Simulation summary

Formula; Space group; Case; Theory; Remark; Result
monoclinic ZrO₂; -; zirconium self-interstitial (Zrᵢ), charge -1, spin 1/2, about C1 symmetry, nucleus: O with 4 Zr at 2.10 to 2.30 Å, 2.21 Å from the atom with the most spin; r2SCAN on HSE06 geometries; -; "CQ(¹⁷O) -0.90 MHz; Voronoi atomic spin population ρ 0.050 electrons"
alpha-Al₂O₃; R3̄c; fluorine–hydrogen complex (F_O–Hᵢ), charge +1, spin 1/2, about C1 symmetry, nucleus: O with 4 Al at 1.86 to 1.98 Å and 1 H at 2.05 Å, 2.05 Å from the atom with the most spin; r2SCAN on HSE06 geometries; this charge is never the stable one; "CQ(¹⁷O) 2.14 MHz; Voronoi atomic spin population ρ 0.042 electrons"
wurtzite ZnO; P6₃mc; nitrogen–vacancy complex (N_O–V_Zn), charge 0, spin 1/2, about C1 symmetry, nucleus: O with 4 Zn at 1.96 to 2.02 Å, 3.0 Å from the atom with the most spin; r2SCAN on HSE06 geometries; this charge is never the stable one; "CQ(¹⁷O) -0.38 MHz; Voronoi atomic spin population ρ 0.020 electrons"
α-quartz SiO₂; P3₂21; iron dopant on a silicon site (Fe_Si), charge -1, spin 5/2, about C2 symmetry, nucleus: O with 1 Si at 1.58 Å and 1 Fe at 1.84 Å, 1.84 Å from the atom with the most spin, mean of 2 alike; r2SCAN on HSE06 geometries; -; "CQ(¹⁷O) -3.05 MHz; Voronoi atomic spin population ρ 0.186 electrons"
bixbyite In₂O₃; -; silicon–oxygen complex (Si_In–Oᵢ), charge +2, spin 1/2, on the In site with 6 O at a mean 2.19 Å, about C1 symmetry, nucleus: O with 1 O at 1.32 Å and 3 In at 2.21 to 2.49 Å, 1.32 Å from the atom with the most spin; r2SCAN on HSE06 geometries; -; "CQ(¹⁷O) -14.7 MHz; Voronoi atomic spin population ρ 0.314 electrons"
m-HfO₂; -; nitrogen dopant on an oxygen site (N_O), charge +2, spin 1/2, on the O site with 3 Hf at a mean 2.08 Å, about C1 symmetry, nucleus: O with 3 Hf at 2.06 to 2.15 Å, 2.6 Å from the atom with the most spin; DD-PBE0 on HSE06 geometries; the sign means little, as η is near 1; CQ(¹⁷O) 0.77 MHz
zircon (ZrSiO₄); -; nitrogen dopant on an oxygen site (N_O), charge 0, spin 1/2, about Cs symmetry, nucleus: O with 1 Si at 1.63 Å and 2 Zr at 2.13 to 2.29 Å, 2.83 Å from the atom with the most spin, mean of 2 alike; r2SCAN on HSE06 geometries; the sign means little, as η is near 1; CQ(¹⁷O) -2.45 MHz
Ga1 In1 O4 Zn1; P2/m; gallium–oxygen divacancy (V_Ga–V_O), Ga and Zn ordered in rows, charge 0, spin 1/2, on the O site with 2 Ga and 2 Zn at a mean 1.99 Å, about C1 symmetry, nucleus: O with 3 In at 2.10 to 2.11 Å, 3.1 Å from the atom with the most spin; r2SCAN on HSE06 geometries; -; "CQ(¹⁷O) 2.60 MHz; Voronoi atomic spin population ρ 0.049 electrons"
rutile TiO2; P42/mnm; Fe on Ti's site, charge +2, spin 2, about Cs symmetry, nucleus: O with 1 Fe at 1.90 Å and 2 Ti at 1.95 to 2.00 Å, 1.9 Å from the atom with the most spin, mean of 2 alike; r2SCAN on HSE06 geometries; -; "CQ(¹⁷O) -4.02 MHz; Voronoi atomic spin population ρ 0.077 electrons"
Hf1 O4 Si1; I4₁/amd; boron dopant on a silicon site (B_Si), charge +1, spin 1, about C2v symmetry, nucleus: O with 1 B at 1.41 Å and 2 Hf at 2.17 to 2.28 Å, 2.46 Å from the atom with the most spin, mean of 2 alike; r2SCAN on HSE06 geometries; a lower, rearranged state exists; "CQ(¹⁷O) -3.43 MHz; Voronoi atomic spin population ρ 0.142 electrons"
N2 O1 Si2; Cmc2₁; copper dopant on a silicon site (Cu_Si), charge 0, spin 3/2, about C1 symmetry, nucleus: O with 1 Si at 1.60 Å and 1 Cu at 1.81 Å, 1.81 Å from the atom with the most spin; r2SCAN on HSE06 geometries; -; "CQ(¹⁷O) -3.55 MHz; Voronoi atomic spin population ρ 0.224 electrons"
beta-Si3N4; P63/m; Al on Si's site next to interstitial O, charge +1, spin 1, about C1 symmetry, nucleus: O with 1 N at 1.45 Å and 1 Al at 1.92 Å, part of the defect, 3.63 Å from the atom with the most spin; HSE06; the sign means little, as η is near 1; "CQ(¹⁷O) -14.3 MHz; quadrupole asymmetry parameter 0.91"
Hf1 O4 Zr1; Pc; lanthanum dopant on a hafnium site (La_Hf), polar orthorhombic phase, Hf and Zr in alternate (001) planes, charge +1, spin 1, about C1 symmetry, nucleus: O with 1 O at 2.08 Å, 2 Hf at 2.20 to 2.26 Å and 2 Zr at 2.21 to 2.32 Å, 6.37 Å from the atom with the most spin; r2SCAN on HSE06 geometries; "a lower, rearranged state exists; the defect's images may have set the spin's place"; "CQ(¹⁷O) -5.70 MHz; Voronoi atomic spin population ρ 0.373 electrons"
4H-SiC; P6₃mc; aluminum–oxygen complex (Al_Si–Oᵢ), 4H polytype, charge 0, spin 1/2, on the quasi-cubic site of Si, about Cs symmetry, nucleus: O with 1 C at 1.37 Å, 1 Si at 1.67 Å and 1 Al at 1.86 Å, part of the defect, 1.37 Å from the atom with the most spin; r2SCAN on HSE06 geometries; -; "CQ(¹⁷O) 7.99 MHz; Voronoi atomic spin population ρ 0.081 electrons"
rutile GeO2; P42/mnm; vacancy of Ge, charge -3, spin 1/2, about C1 symmetry, nucleus: O with 2 Ge at 1.77 to 1.78 Å, 2.79 Å from the atom with the most spin; DD-PBE0 on HSE06 geometries; the sign means little, as η is near 1; CQ(¹⁷O) -6.96 MHz
rutile SnO₂; -; nitrogen dopant on an oxygen site (N_O), charge 0, spin 1/2, about C2v symmetry, nucleus: O with 3 Sn at 2.05 to 2.08 Å, 3.21 Å from the atom with the most spin, mean of 2 alike; r2SCAN on HSE06 geometries; -; "CQ(¹⁷O) 6.20 MHz; Voronoi atomic spin population ρ -0.003 electrons"